PBE+D3(BJ) run on TaNbWS6 (Cm), 2D sheet, 1 layer thick finished: CBM depth below vacuum = 5.7 eV
PW91 run on YSc2In2N5 (Imm2), (010) slab, film thickness 4.6 Å finished: CBM depth below vacuum = 2.9 eV
LDA run on SnPt2S2Te2Se2, 2D sheet finished: CBM depth below vacuum = 4.5 eV
PBE run on ordered In0.5Ga0.5Sb (P3m1), (11-20) slab, film thickness 6.7 Å finished: CBM depth below vacuum = 4.4 eV
r2SCAN+rVV10 run on ordered ZrS0.5SeTe0.5, 2D sheet finished: CBM depth below vacuum = 5.0 eV
PBEsol+D3(BJ) run on Sb2STe2 (R3m), sheet, 2 layers (remark: doubtful) finished: CBM depth below vacuum = 3.8 eV
PBEsol run on Mg2Sn3O8 (C2/m), (100) slab, film thickness 14.8 Å finished: CBM depth below vacuum = 4.0 eV
HSEsol run on diamond cubic Si (Fd-3m), (111) surface, 12.6 Å film, hydrogen-capped finished: CBM depth below vacuum = 3.7 eV
PBE+D3(BJ) run on Al2NP (P3m1), (11-20) surface, 7.0 Å film finished: CBM depth below vacuum = 3.8 eV
PBE run on Pb2SnS2Se (P3m1), (11-20) slab, film thickness 4.3 Å finished: CBM depth below vacuum = 3.2 eV
PBE run on wurtzite CdSe (P63mc), (10-10) surface, 14.9 Å film finished: CBM depth below vacuum = 4.6 eV [experimental value: CdSe (wurtzite, P63mc): electron affinity = 4.95 eV (300 K)]
HSE06@PBE run on wurtzite AlN (P6_3mc), (10-10) slab, film thickness 10.8 Å finished: CBM depth below vacuum = 2.6 eV [experimental value: AlN (P63mc): electron affinity = 1.9 eV]
LDA run on InGaAlP3 (P3m1), (11-20) slab, film thickness 6.0 Å finished: CBM depth below vacuum = 5.0 eV
LDA run on CdZn2Se3 (P3m1), (11-20) slab, film thickness 6.1 Å finished: CBM depth below vacuum = 4.1 eV
r2SCAN run on LuOF (R-3m), (0001) slab, film thickness 12.4 Å finished: CBM depth below vacuum = 1.7 eV
r2SCAN+D3(BJ) run on GeAsSe (Pnna), sheet, 3 layers finished: CBM depth below vacuum = 3.8 eV
revPBE run on In6TeS2Se3, 2D sheet (remark: doubtful) finished: CBM depth below vacuum = 4.4 eV
RPBE run on GaAl2N3 (Cmc2_1), (100) slab, film thickness 14.1 Å finished: CBM depth below vacuum = 2.8 eV
PBEsol run on NaBiSe2 (Fd-3m), (001) slab, film thickness 15.1 Å finished: CBM depth below vacuum = 3.6 eV
PBEsol+D3 run on ordered In0.5Al0.5N (P3m1), (11-20) slab, film thickness 8.3 Å finished: CBM depth below vacuum = 4.3 eV
PBEsol run on BiScSTe2, sheet (remark: doubtful) finished: CBM depth below vacuum = 5.0 eV
PBE run on NaCl-type SrO, (110) slab, film thickness 3.6 Å finished: CBM depth below vacuum = 1.3 eV [experimental value: SrO (Fm-3m): electron affinity = 1 eV]
PBEsol run on WTe2, neutral point defect Te_W in a sheet, 36-atom simulation cell finished: CBM depth below vacuum = 4.4 eV
LDA run on α-NaFeO2-type KBiS2, (11-20) slab, film thickness 10.2 Å finished: CBM depth below vacuum = 3.5 eV